Calculated properties

PbGeTeO6 [P312]
functional: DFT-PBEsol
effective mass of electrons: 0.41 m₀